DFT results

Formula, Space group, Case, Method, Remark, Result
FeCoGa(100) slab, I4mm, 5.7 Å thin film, BEEF-vdW, -, vacuum work function 4.59 eV
InGeTe3, P-31m, "sheet, 2 layers", SG4, -, ionization potential (IP) 5.10 eV
ordered NiGe0.25Si0.75, Cmc21, "Al substituting for Si (AlSi) (next to 6 Ni and 2 Si), dopant: Al, 8.33%", SCAN+rVV10, -, electronic density of states near the Fermi level (within about 0.4 eV) 0.264 states/eV per atom
Pb2O3, Pnma, "(001) surface, 5.9 Å film", WC, -, ionization potential (IP) 5.29 eV
CaYPt2, P4/mmm, "(110) surface, 9.8 Å film", DFT (PBEsol), -, surface formation energy 1.04 J/m^2
BaSrSi, Pnma, "(100) surface, 16.8 Å film", hybrid DFT (HSE06), -, mean NN distance 3.268 Å; height difference between the highest and lowest nuclei in the film 16.17 Å; smallest interatomic separation 3.125 Å
ordered Cu2ZnSnSe0.5S1.5Te2, Cm, -, DFT (r2SCAN), -, atomic volume 24.5 A^3/atom
Fe8Si, I4/mmm, -, DFT (r2SCAN), doubtful: it relaxed to a cell whose proportions differ from the given one's by over 8%, ΔEf -0.04 eV per atom
TiVMoCo, P4mm, -, DFT (r2SCAN), -, lattice parameter a 3.028 Å; unit-cell edge length c 5.974 Å
Na2SrCoO4(100) slab, I-4, 11.4 Å thin film, DFT (r2SCAN), -, largest atomic spin magnetic moment 2.078 μ_B
HfGe2SiO8, C2/m, "Sb substituting for Ge (SbGe), 1 in every 4 substituted", DFT (PBEsol), -, theoretical maximum gap around the Fermi energy 1.403 eV; theoretical E_gap (HOMO-LUMO) 0.000 eV
Fe3Pt, R-3m, "(0001) surface, 5.2 Å film", MEAM (force field), -, surface formation energy 2.74 J/m^2
HNiOF, R3m, "Bi substituting for Ni, 1 in 7", PBEsol+U, -, total spin moment ms of the cell 11 μ_B; largest atomic spin magnetic moment 1.697 μ_B
In2AlNAs2, P3m1, -, hybrid DFT (HSE06), -, electronic density of states near the Fermi level (within about 0.2 eV) 0.075 states/eV per atom
ordered Sr0.25Ca0.75SnO3, Pm, "neutral O vacancy (VO) (site 8 of 8), 40-atom cell, μi = μi(pure element)", DFT (LDA), doubtful: it includes the strain energy of another functional's geometry, E_f 4.68 eV
ordered InP0.75Sb0.25(11-20) slab, R3m, 6.4 Å thin film, DFT (r2SCAN), -, mean NN distance 2.575 Å; height difference between the highest and lowest nuclei in the film 5.288 Å; smallest interatomic separation 2.516 Å
CoAlF6, R-3, -, DFT (LDA), -, magnetization M 0.50 Bohr magnetons per atom
Ti2CoNi, Amm2, -, DFT (PBEsol), -, theoretical bandgap energy 0.00 eV
Pb3S2Se(100) slab, Immm, 8.4 Å thin film, DFT (LDA), -, ionization potential (IP) 4.82 eV
Mg2Pt4Pd2B(101) slab, I4/mmm, 4.6 Å thin film, v2-sregTM, -, vacuum work function 5.27 eV
sodium tetraiodoaluminate, I-4, -, hybrid DFT (HSE06), -, theoretical direct band gap 4.982 eV; hole effective mass (harmonic mean over directions) 2.129 m0
PtPd12Bi3, P4/mmm, -, optB88-vdW, -, electronic density of states near the Fermi level (within about 0.4 eV) 0.769 states/eV per atom
ScPdNiSi3, C2/m, "Ag substituting for Pd (AgPd), 1 in every 8 substituted", DFT (PBEsol), -, substitution energy 1.53 eV
La2PuB6C3, R-3m, -, DFT (PBEsol), not the ground state, atomic volume 12.2 A^3/atom
IrPd5(11-20) slab, P-6m2, 4.1 Å thin film, DFT (LDA), -, vacuum work function 5.03 eV
Mg2Ga2AlVS6Se2, Cm, -, hybrid DFT (HSE06), -, E_onset (α = 10 μm⁻¹) 4.159 eV; R(589 nm) 16.40 %; n(589 nm) 2.361; extinction coefficient κ (λ = 589 nm) 0.001; n(193 nm) 2.596; extinction coefficient κ (λ = 193 nm) 1.013
Y2AuZn, Fm-3m, -, DFT (PBEsol), -, electronic density of states near the Fermi level (within about 0.4 eV) 0.778 states/eV per atom
V2MoMn, F-43m, "(110) surface, 4.2 Å film", DFT (PBEsol), -, surface formation energy 3.02 J/m^2
BiSb5Se4S2Te3, P1, -, HSE06+D3, -, density ρ 6.042 g cm⁻³; mean NN distance 2.718 Å; lattice parameter a 7.084 Å; b lattice parameter 7.077 Å; unit-cell edge length c 10.25 Å; average distance from Bi to its 6 nearest neighbors 3.029 Å
ZnCuO2, P4/mmm, -, LDA+U, -, electronic density of states near the Fermi level (within about 0.4 eV) 0.373 states/eV per atom
V5Au(100) slab, Cmmm, 6.5 Å thin film, WC, doubtful: it includes the strain energy of another functional's geometry, surface formation energy 2.78 J/m^2
ordered Sn0.5Si2.5C, P-42m, -, DFT (r2SCAN), -, atomic volume 15.5 A^3/atom